DFT results

- gas-phase dissociative ionization e⁻ + Mo(NtBu)2H2 → Mo(NtBu)H2 + NtBu⁺ (rearranged) + 2 e⁻: B2GP-PLYP-D3(BJ)//ωB97X-D3(BJ) (remark: not checked against measurements; the double hybrid and the other functionals disagree) thermochemical threshold energy at 0 K 11.71 eV
- orthorhombic Ni<sub>4</sub>YSi [Cmmm], (101) surface on top, current in-plane and orthogonal to [10-1], single-crystal, purely diffuse surfaces, a the shorter of the a and b axes: r²SCAN + a Boltzmann size-effect model (remark: not checked against measurements; its bulk resistivity comes from a calculation that missed its lab check) thin-film resistivity at 295 K (5 nm thick) 20.1 μΩ cm, thin-film resistivity at 295 K (10 nm thick) 15.9 μΩ cm, thin-film resistivity at 295 K (20 nm thick) 13.7 μΩ cm
- a-TiO<sub>2</sub> (4.1 OH/nm²), reaction O-[C4H12NSi]* + Hf(NMe2)4 → O-Hf(NMe2)3* + [C4H12NSi]NMe2* (Hf(NMe2)4 = tetrakis(dimethylamido)hafnium) at a full inhibitor layer of bis(dimethylamino)dimethylsilane (bound by SiMe2(NMe2)2 + H* → SiC4H12N* + C2H7N; 2.0 per nm²), less one molecule per cell,, lateral cell area 1.46 nm², under 10 Pa of gas: transition-state theory on r²SCAN+rVV10 (remark: not checked against measurements; from a constrained structure, not a true saddle; one patch of a glass that a learned potential made; the true top may be higher; with estimated vibrations) log10 of the prefactor of the reaction from the adsorbed state in s⁻¹ (250 °C) 13.1, log10 of the rate constant of the reaction from the adsorbed state in s⁻¹ (250 °C) -5.1
- isolated slab with 4 metal-atom layers built from bulk antipolar Pbca Hf<sub>0.5</sub>Zr<sub>0.5</sub>O<sub>2</sub> in the (211) orientation, indices based on a 10.0 × 5.2 × 5.1 Å unit cell, layered Hf/Zr ordering, bare surfaces: one-shot HSE06 on r²SCAN+rVV10 orbitals and geometries (remark: not checked against measurements; the k-mesh can miss a band edge) electron affinity (from the bulk band edge, face with the higher vacuum level) 2.56 eV, electron affinity (from the bulk band edge, face with the lower vacuum level) 2.53 eV
- protonic defect (H⁺ bound to O) at the 180° domain wall parallel to (10-10) in wurtzite ZnO, inversion boundary IDB* with zigzag structure, defect with q = +1, periodic wall area 101 Å² per defect: HSE06 on r²SCAN+rVV10 geometries (remark: not checked against measurements; the defect partly reverses its neighbours; uncorrected for its images' field, which can attract the wall) binding energy to the wall (positive if they attract) 0.332 eV, size of its energy difference between the two domains 0.000 eV
- nitrogen-on-oxygen substitutional defect in InGaZnO<sub>4</sub> (amorphous, 270 K/ps cooling), O site coordinated by one Ga (1.87 Å), two Zn (2.03, 2.05 Å) and one In (2.26 Å) in the pristine host, Fermi level at CBM, relative to ½N<sub>2</sub> and ½O<sub>2</sub>: HSE06 hybrid DFT (remark: a learned potential made the glass; not checked against measurements, and a related check on crystals missed; a single hole may be bound too weakly; one site in one model) formation energy (charge 0) 4.93 eV
- face-centered cubic Ir, Ge–vacancy pair, in the energetically most favorable arrangement on its migration route: RPBE (remark: the same calculation in PBEsol missed its lab check) lowest principal value of the elastic dipole (positive if it expands the crystal) -10.3 eV, middle principal value of the elastic dipole (positive if it expands the crystal) -9.0 eV, highest principal value of the elastic dipole (positive if it expands the crystal) -8.7 eV
- surface-bound TiCl<sub>2</sub> on (210)-oriented TiSi (silicon termination, axial lengths b < c < a): optB88-vdW//rev-vdW-DF2 (remark: the same calculation in rev-vdW-DF2 missed its lab check) formation energy (against Ti(s), HCl(g) and H2(g)) -4.12 eV
- the aqueous cleavage of the Zr-O bond of Zr(OH)3-OZr(OH)3 (a cluster model of ZrO2) by HO2⁻ (keeping its O-O bond), 3 further explicit waters, etchant at 1 mol/L, a path on which the metal first binds the new group: LC-ωPBE-D3(BJ)/SMD//B3LYP-D4 (remark: this method missed its lab check; includes the metal's uptake of water; the metal may hold too few waters; forms with a further bridge, which can be much lower, were left out) Gibbs energy of the fourth transition state relative to the separated reactants (2 H transfers, 25 °C) -87.2 kJ/mol, Gibbs energy of the fourth intermediate relative to the separated reactants (with the bond whole and a new group other than water on the metal, 25 °C) -127.8 kJ/mol, Gibbs energy of the fifth transition state relative to the separated reactants (Zr-O breaks, 25 °C) -75.5 kJ/mol, Gibbs energy of the product complex relative to the separated reactants (25 °C) -79.5 kJ/mol
- Ar–Sr pair (neutral atoms, isolated), most stable electronic state found, plus sign indicates excess positive charge on the Sr side: scalar-relativistic r²SCAN dipole moment (0.25 Å apart) 1.65 D, dipole moment (0.3 Å apart) 0.76 D, dipole moment (0.35 Å apart) -0.02 D, dipole moment (0.4 Å apart) 0.26 D, dipole moment (0.45 Å apart) 0.11 D, dipole moment (0.5 Å apart) 0.55 D
- α-cristobalite SiO2(101) with 4.9 single silanols per nm², Hf atom (in Cl3HHfInO2; bonded to O and 3 Cl, and to O of the surface) of the adsorbed product of the step In-O-H* + HfCl4 → In-O-HfCl3* + HCl (earlier: InMe3 binds at O-H and loses Me as CH4, then H2O replaces the grafted group's Me with OH, releasing CH4 (twice)), coverage 0.61 per nm²: r²SCAN+rVV10 (remark: the product may have lower forms) bond length Hf-O 1.85 Å, shortest bond length Hf-Cl 2.33 Å, longest bond length Hf-Cl 2.52 Å, bond length Hf-O (to the surface) 2.27 Å, height above the adsorbate-free surface's top heavy atom 1.8 Å
- extra Rh atom in amorphous hydrogenated SiC (SiC:H) containing 42% H, averaged over cells with only the lowest-energy site of each counted: r²SCAN+rVV10 on r²SCAN geometries (remark: not checked against measurements; the glass is a bond-switching model; charge or spin leaves the guest in some cells; a charge between them is left out, as it didn't stay on the guest; inside a band) transition level above valence band (+3/+1) -0.60 eV
- splitting of surface-bound Al(CH<sub>3</sub>CH(CH<sub>3</sub>)O)I into adsorbed Al(CH<sub>3</sub>CH(CH<sub>3</sub>)O) and one iodine adatom on an Al<sub>3</sub>Ti(110) slab terminated by aluminum: rev-vdW-DF2 Al-I distance in the transition state (breaking bond) 3.30 Å, magnitude of the transition state's imaginary frequency (rigid slab) 26 cm-1, net Bader charge on the adsorbate in the transition state -0.73 e, zero-point correction to the forward barrier -0.02 eV
- ionizing collision of an electron with a free SnHCl<sub>3</sub> molecule producing SnCl<sub>3</sub> + H⁺ + 2e: CCSD(T)//ωB97X-D3(BJ) (remark: not checked against measurements) thermochemical threshold energy at 0 K 16.59 eV
- bare TiN(100) vs. a-Al<sub>2</sub>O<sub>3</sub>, σ(OH) = 7.2 nm⁻², initial uptake of tricarbonyl(cycloheptatriene)molybdenum after the inhibitor acetic acid (100 Pa; a layer with a one-molecule gap in each cell wherever it stays), gas-phase precursor at a pressure of 10 Pa: transition-state theory on r²SCAN+rVV10 (no better than guessing on published processes) (remark: this method missed its lab check on sticking probabilities; first steps on ideal surfaces, not a film's selectivity; one patch of a glass that a learned potential made; the limits are for a further step that takes 1 s or no time; the slab has a lower form; this approach missed its lab check on selectivity; uptake on Al2O3 is rough; uptake on TiN(100) is rough) lower limit of log10 of the uptake rate on TiN(100) over that on Al2O3 (150 °C) 1.8, lower limit of log10 of the uptake rate on TiN(100) over that on Al2O3 (250 °C) -1.1, lower limit of log10 of the uptake rate on TiN(100) over that on Al2O3 (350 °C) -2.2, upper limit of log10 of the uptake rate on TiN(100) over that on Al2O3 (150 °C) 12.9, upper limit of log10 of the uptake rate on TiN(100) over that on Al2O3 (250 °C) 10.2, upper limit of log10 of the uptake rate on TiN(100) over that on Al2O3 (350 °C) 8.4
- barium-doped ZrO<sub>2</sub> in the polar Pca2_1 phase, Ba on 3.12% of cation sites with compensating V_O on 1.56% of O sites, (001) thin film under 0% epitaxial strain, equal biaxial, one Zr<sub>31</sub>BaO<sub>63</sub> SQS supercell, single-domain, Cartesian 1 along the longest lattice vector of the polar cell, 3 along +P with fluorite as the zero of polarization: DFT-LDA (remark: not checked against measurements) elastic constant C11 380 GPa, elastic constant C22 354 GPa, elastic constant C33 349 GPa, elastic constant C23 119 GPa, elastic constant C13 121 GPa, elastic constant C12 152 GPa
- hexagonal NbSi<sub>2</sub> [P6<sub>4</sub>22], (10-11) slab, outer planes as cut: Si/Si/Si/Si at depths of 0.0/0.6/0.7/1.3 Å: optB88-vdW//rev-vdW-DF2 (remark: not checked against measurements) work function 5.15 eV; vs measured: NbSi2 (P6222): work function 4.18 eV (298 K)
- CuAl<sub>2</sub>-type Ta<sub>2</sub>Si(110), Ta termination, smooth bare surface, cleavage plane chosen to leave the surface layer 0.75 Å above the adjacent (Si) layer, primitive (1×1) cell: r²SCAN + Boltzmann transport (remark: this method missed its lab check on pure metals; a lower electronic state was found but not used) diffuseness 1 - p of electron scattering (share of drift momentum lost, 0 if specular) 0.239, added resistivity times thickness per surface of a thick film (averaged over current directions) 6.76 μΩ cm nm, added resistivity times thickness per surface of a thick film (current along [001]) 5.32 μΩ cm nm, added resistivity times thickness per surface of a thick film (current along [1-10]) 8.19 μΩ cm nm, diffuseness 1 - p of electron scattering (share of drift momentum lost, 0 if specular) (before relaxation) 0.281, added resistivity times thickness per surface of a thick film (if it were fully diffuse) 28.29 μΩ cm nm
- P21/c monoclinic ZrO<sub>2</sub> with cation-site Al (3.12%) and anion-site F (1.56%), fully relaxed Zr<sub>31</sub>AlO<sub>63</sub>F supercell, one special quasi-random structure: DFT (PBEsol) (remark: not checked against measurements) energy relative to the polar Pca21 phase -50.5 meV per formula unit
- BN [F-43m], S on N's site: DD-RSH-CAM (remark: a further charge may be stable; this method missed its lab check) highest stable charge 1 e, lowest stable charge 0.00 e
- hydrogen-free a-SiOC containing 9 at.% carbon (Si<sub>42</sub>C<sub>10</sub>O<sub>64</sub> cell), one Xe atom, guest at the saddle point in one glass model's migration bottleneck, inside a ring with 9 Si and 9 O members, centred 2.46 Å from the nearest atom before gas insertion, tightest contact Xe to O 2.73 Å: r²SCAN+rVV10 (remark: the glass is a bond-switching model) Bader charge of Xe 0.06 e, largest displacement of an atom of the glass 0.46 Å, strain energy of the glass 0.65 eV
- a-In–Ga–Zn–O with cation ratio In:Ga:Zn = 1:3:6, O atom (neighbours Ga at 1.85 Å (which has 4 O), Zn at 2.01 Å (4 O), Zn at 2.04 Å (3 O), Zn at 2.29 Å (4 O); 3.11 Å from the defect) at an O vacancy (charge 0; the missing O was bonded to 1 In and 2 Zn; nearest metals Zn at 1.6 Å, Zn at 1.7 Å, In at 1.9 Å, Zn at 3.0 Å and Zn at 3.0 Å): r²SCAN ΔSCF (remark: not checked against measurements; a learned potential made the glass) core-level O 1s binding-energy shift (relative to its element's mean in the defect-free film) -0.20 eV
- bare Cu2O(111), ordered monolayer of the phosphonic acid C12H11O3P (R-PO(OH)2 → RPO3H* + H*, R = biphenyl-4-yl, H* on a surface anion), 4.84 molecules per nm², 3 per cell: rev-vdW-DF2 (remark: this kind of calculation missed its lab check; such tilts were far too large; a non-stoichiometric surface may be more stable; not every molecule is bonded to the surface; protons moved, so the layer isn't quite the equation's product; includes a rearrangement of the surface) mean tilt of the tails from the surface normal 15.3 degrees
- alpha-GaN, defect pair of substitutional Al on the Ga site and a vacancy on the Ga sublattice, charge 0, spin 3/2, about Cs symmetry, nucleus: Ga with 4 N at 1.91 to 1.96 Å, 3.83 Å from the atom with the most spin, mean of 2 alike: DD-PBE0 on HSE06 geometries (remark: the sign means little, as η is near 1) quadrupole coupling eQVzz/h of ⁶⁹Ga 8.03 MHz